* P_In near the Al2O3/In-terminated InP(001) interface, 8.6 Å into the InP from interface 2, the lower cation-terminated (001) face of InP against Al2O3, at a site bonded to 4 P: HISS (remark: one site in one model; shallow levels aren't counted; a stable charge may be missing) q(E_F = E_VBM), InP 1 e, thermodynamically stable charge state at E_F = E_CBM in InP 0.00 e